DFT results

At the LAK on r²SCAN geometries level, Tl-doped In2O3 (Ia-3, 4.8×10²⁰ cm⁻³, 1.56% of In sites substituted) (periodically repeated neutral dopants, site with 6 O neighbors and point symmetry 2, r2SCAN lattice constants of the pristine host, no SOC) (remark: not checked against measurements; another form is close in energy, and other methods may prefer it) shows a dopant scattering potential for electrons (rms matrix element times cell volume, between states 0.54 Å⁻¹ apart and 0.99 eV from the band edge) of 100 eV Å³.
At the r²SCAN level, La_Sr-doped cubic SrTiO3 (Pm-3m) at 3.7% Sr-site occupancy (6.2×10^20 cm^-3) (periodically repeated neutral dopants, lattice constants fixed at the undoped r2SCAN values, no SOC) (remark: not checked against measurements; forms that distort the whole host were lower) shows a dopant scattering potential for electrons (rms matrix element times cell volume, between states 0.54 Å⁻¹ apart and 0.04 eV from the band edge) of 2 eV Å³.
At the HSE06 on r²SCAN geometries level, anatase-phase TiO2 (space group I41/amd) with 3.12% of the O atoms replaced by Cl (1.8×10²¹ cm⁻³) (supercell with periodic neutral dopants, lattice constants from r2SCAN for the undoped host, m site, no spin-orbit) (remark: not checked against measurements) shows a dopant scattering potential for electrons (rms matrix element times cell volume, between states 0.66 Å⁻¹ apart and 0.12 eV from the band edge) of 35 eV Å³.
At the LAK on r²SCAN geometries level, cubic SrTiO3 (Pm-3m) with Hf on 12.5% of the Ti sites (2.1×10²¹ cm⁻³) (periodic array of neutral dopants, at the undoped r2SCAN lattice, no spin-orbit coupling) (remark: not checked against measurements; forms that distort the whole host were lower) shows a dopant scattering potential for electrons (rms matrix element times cell volume, between states 0.80 Å⁻¹ apart and 0.09 eV from the band edge) of 86 eV Å³.
According to LAK on r²SCAN geometries, Br_S-doped wurtzite CdS (P63mc, 6.25% of S sites, 1.2×10²¹ cm⁻³) (regular array of uncharged dopant atoms, r2SCAN+rVV10-optimized cell of the undoped host, spin-orbit effects omitted) (remark: not checked against measurements) has a dopant scattering potential for electrons (rms matrix element times cell volume, between states 0.47 Å⁻¹ apart and 0.85 eV from the band edge) of 62 eV Å³.
According to LAK on r²SCAN geometries, hexagonal GaN (P63mc) in which Hf substitutes for 1.39% of the Ga (dopant concentration 6.1×10²⁰ cm⁻³) (periodically repeated neutral dopants, lattice constants fixed at the undoped r2SCAN values, no SOC) (remark: not checked against measurements) has a dopant scattering potential for electrons (rms matrix element times cell volume, between states 0.40 Å⁻¹ apart and 0.65 eV from the band edge) of 52 eV Å³.
According to TASK on r²SCAN geometries, Si-doped MgZnO2 (Pmc2₁) with 3.12% of the Zn sites replaced by Si (6.6×10²⁰ cm⁻³) (periodically doped ordered alloy, neutral impurities, r2SCAN cell parameters from before doping, excluding SOC) (remark: not checked against measurements) has a dopant scattering potential for electrons (rms matrix element times cell volume, between states 0.56 Å⁻¹ apart and 0.78 eV from the band edge) of 130 eV Å³.
According to LAK on r²SCAN geometries, Lu-doped In2O3 (Ia-3, 4.8×10²⁰ cm⁻³, 1.56% of In sites substituted) (periodically repeated neutral dopants, site with 6 O neighbors and point symmetry 2, r2SCAN lattice constants of the pristine host, no SOC) (remark: not checked against measurements; another form is close in energy, and other methods may prefer it) has a dopant scattering potential for electrons (rms matrix element times cell volume, between states 0.54 Å⁻¹ apart and 0.99 eV from the band edge) of 52 eV Å³.